Calculated properties

ordered In₀.₁₂₅Ga₀.₈₇₅N (Cm), N-site vacancy, Wyck. 2a, frac. coords. 0.69 0 0.0
functional: HSE06 hybrid DFT
remark: further charges may be stable
(+3/+1) level relative to the valence band maximum: 0.70 eV
(+3/+1) level's depth below the conduction band minimum: 1.99 eV
(+1/0) level relative to the valence band maximum: 2.67 eV
(+1/0) level's depth below the conduction band minimum: 0.02 eV

Ge(SeO₃)₂ (Pa-3), H interstitial
functional: r²SCAN with HSE06 band edges
(+1/0) level relative to the valence band maximum: 3.37 eV
(+1/0) level's depth below the conduction band minimum: 1.72 eV
(0/-1) level relative to the valence band maximum: 3.96 eV
(0/-1) level's depth below the conduction band minimum: 1.13 eV

Mg₃MoN₄ (Pmn2₁), H interstitial
functional: r²SCAN with HSE06 band edges
(+1/-1) level relative to the valence band maximum: 2.95 eV
(+1/-1) level's depth below the conduction band minimum: 1.30 eV

CaAs₂O₆ (P-31m), C at the O position
functional: HSE06 hybrid DFT
(+4/+2) level relative to the valence band maximum: 2.41 eV
(+4/+2) level's depth below the conduction band minimum: 3.30 eV
(+2/+1) level relative to the valence band maximum: 2.98 eV
(+2/+1) level's depth below the conduction band minimum: 2.73 eV
(+1/0) level relative to the valence band maximum: 3.13 eV
(+1/0) level's depth below the conduction band minimum: 2.58 eV

Zn2TeS (Cm), N on Te's site, site 2a at 0.43 0 0.79
functional: r²SCAN with HSE06 band edges
(0/-1) level relative to the valence band maximum: 0.05 eV
(0/-1) level's depth below the conduction band minimum: 2.06 eV

In₂TeSe₄ (I4/m), Ni at the Te position
functional: r²SCAN+rVV10 with HSE06 band edges
remark: further charges may be stable
(0/-1) level relative to the valence band maximum: 1.60 eV
(0/-1) level's depth below the conduction band minimum: 0.45 eV

beta-sodium tetrahydroborate (P4₂/nmc), Si at the B position
functional: DD-RSH-CAM
remark: further charges may be stable
(+1/-1) level relative to the valence band maximum: 6.72 eV
(+1/-1) level's depth below the conduction band minimum: 3.22 eV

orthorhombic zinc silicon nitride, Si-site vacancy
functional: HSE06 hybrid DFT
remark: further charges may be stable
(+4/+3) level relative to the valence band maximum: 0.65 eV
(+4/+3) level's depth below the conduction band minimum: 4.18 eV
(+3/+2) level relative to the valence band maximum: 1.12 eV
(+3/+2) level's depth below the conduction band minimum: 3.71 eV
(+2/+1) level relative to the valence band maximum: 1.70 eV
(+2/+1) level's depth below the conduction band minimum: 3.13 eV

ordered Mg₀.₅Hg₀.₅S (P3m1), S-site vacancy, Wyck. 1a, frac. coords. 0 0 0.63
functional: HSE06 hybrid DFT
(+2/0) level relative to the valence band maximum: 1.06 eV
(+2/0) level's depth below the conduction band minimum: 0.67 eV

ilmenite-type zinc metastannate (R-3), Sn-on-Zn antisite defect
functional: DD-RSH-CAM
remark: further charges may be stable
(+2/+1) level relative to the valence band maximum: 4.57 eV
(+2/+1) level's depth below the conduction band minimum: 0.07 eV
(+1/0) level relative to the valence band maximum: 4.62 eV
(+1/0) level's depth below the conduction band minimum: 0.02 eV

AlSnSbO6 (P-31c), F on O's site
functional: HSE06 hybrid DFT
(+1/0) level relative to the valence band maximum: 3.53 eV
(+1/0) level's depth below the conduction band minimum: 0.03 eV

InP (indium(III) phosphide), Se at the P position neighboring Si at the In position
functional: HSE06 hybrid DFT
remark: at or just beyond a band edge in HSE06
(+2/0) level relative to the valence band maximum: 1.36 eV
(+2/0) level's depth below the conduction band minimum: -0.01 eV

Bi4Ta2O11 (P-1), Ta on Bi's site, site 2i at 0.25 0.87 0.02
functional: r²SCAN with HSE06 band edges
remark: further charges may be stable
(+2/+1) level relative to the valence band maximum: 3.02 eV
(+2/+1) level's depth below the conduction band minimum: 1.04 eV

ZnO (zinc(II) oxide), Cu at the Zn position neighboring S at the O position
functional: HSE06 hybrid DFT
remark: Cu_Zn–S_O can rearrange into a lower defect
(+2/+1) level relative to the valence band maximum: 0.40 eV
(+2/+1) level's depth below the conduction band minimum: 2.14 eV
(+1/0) level relative to the valence band maximum: 0.50 eV
(+1/0) level's depth below the conduction band minimum: 2.03 eV

BaCaMgSbP (Cmc2₁), O at the P position
functional: r²SCAN+rVV10 with HSE06 band edges
(+1/0) level relative to the valence band maximum: 0.91 eV
(+1/0) level's depth below the conduction band minimum: 0.39 eV

rhombohedral antimony(III) telluride (R-3m), As at the Te position, multiplicity 6, Wyckoff letter c, fractional position 0, 0, 0.21
functional: r²SCAN+rVV10 with HSE06 band edges
(0/-1) level relative to the valence band maximum: 0.00 eV
(0/-1) level's depth below the conduction band minimum: 0.43 eV